Computed values

Task: estimate the r²SCAN result for K2Na3La3O7 (P3m1).
Answer: crystal density 4.19 g/cm3, decomposition energy (negative if stable) 79 meV/atom and cohesive energy of the solid 4.93 eV per atom

Q: What does r²SCAN give for PdPt (R-3m) (no spin)?
A: The crystal density is 16.55 g/cm3, the cohesive energy of the solid is 4.88 eV per atom and the total DOS at the Fermi energy is 2.134 per eV per atom.

Task: estimate the r²SCAN result for TlPbErO3 (Pnma).
Answer: crystal density 9.70 g/cm3

Task: estimate the PBE result for Ni3Be (Pm-3m).
Answer: crystal density 7.59 g/cm3, decomposition energy (negative if stable) 72 meV/atom, cohesive energy of the solid 4.66 eV per atom and total DOS at the Fermi energy 0.80 per eV per atom

Task: estimate the r²SCAN result for Pt6In2Ga2B (R-3m).
Answer: crystal density 13.36 g/cm3, cohesive energy of the solid 5.09 eV per atom and total DOS at the Fermi energy 0.334 per eV per atom

Task: estimate the r²SCAN result for LaMgSn (Pnma).
Answer: crystal density 5.50 g/cm3, decomposition energy (negative if stable) 7 meV/atom, cohesive energy of the solid 3.67 eV per atom and total DOS at the Fermi energy 0.44 per eV per atom

Task: estimate the vdW-DF-cx result for La2SbI2 (P-3m1).
Answer: crystal density 5.66 g/cm3, decomposition energy (negative if stable) -17 meV/atom and total DOS at the Fermi energy 0.39 per eV per atom

Task: estimate the PBE result for ThUAl6 (Fm-3m).
Answer: crystal density 6.36 g/cm3, decomposition energy (negative if stable) 60 meV/atom, cohesive energy of the solid 4.36 eV per atom and total DOS at the Fermi energy 0.78 per eV per atom